At the DFT-PBEsol level, Ca2Pd4Ga3Si in P-4m2, No. 115 shows a D(E) averaged from about 0.4 eV below to about 0.4 eV above EF of 0.448 states/eV per atom. According to DFT (r2SCAN), RbNbCl6 in R-3, No. 148 has a formation enthalpy of -1.75 eV atom⁻¹.